Formula, System, Theory, Remark, ⁷¹Ga NMR quadrupolar coupling parameter C_Q [MHz]
amorphous In-Ga-Zn oxide (In:Ga:Zn = 1:2:1), "Ga atom (bonded to 5 O at 1.83 to 2.08 Å), defect-free, quenched sample 6", r2SCAN with semicore states, such values missed their lab check; a learned potential made the glass, -20.7